## fluorite calcium fluoride, O incorporated on the F sublattice complexed with O incorporated on the F sublattice, charge +2, Cs but nearly C2v symmetry, local vibrational mode: the only one, mainly a stretch of O-O
HSE06 at r²SCAN's lattice results
harmonic vibrational wavenumber: 1684 cm⁻¹

## aqueous oxidation of the Si-C bond in Si(OH)2F-CH2SiH3, a cluster model of SiC or SiCO, by H2SO5, 1 mol dm⁻³ preassociated etchant, 3 further water molecules treated explicitly, oxidation in more than one elementary step
LC-ωPBE-D3(BJ)/SMD//B3LYP-D4 results
remark: this method missed its lab check
ΔG(separated reactants → reactant complex) at 25 °C: 20.6 kJ mol⁻¹
G(TS1) − G(separated reactants) for Si–O bond formation with H transfer at 25 °C: 68.8 kJ mol⁻¹
G(adduct intermediate) − G(separated reactants) at 25 °C: 63.9 kJ mol⁻¹
Gibbs energy of the second transition state relative to the separated reactants (C-O forms, Si-C breaks, O-O breaks and 2 H transfers, 25 °C): 158.1 kJ/mol
Gibbs energy ΔG of the post-reactive complex relative to the reactants at infinite separation (25 °C): -299.3 kJ mol⁻¹

## A-type lanthanum oxide, Co incorporated on the La sublattice, spin state with total moment 4 μB for defect charge 0 and 3 μB for defect charge -1
HISS results
remark: the host also self-traps holes; such values missed their lab check
emission bandwidth at 0 K for hole capture by a center of charge -1: 0.57 eV

## alpha-quartz silica, Hf incorporated on the Si sublattice complexed with F in an interstitial position, overall spin moment 1 μB when the defect charge is 0, 0 μB when it is -1, metastable arrangement when it is 0
DD-r²SCAN results
total mass-weighted distortion ΔQ (0/-1): 3.91 amu^½ Å
largest atom displacement on changing charge state, 0/-1: 0.34 Å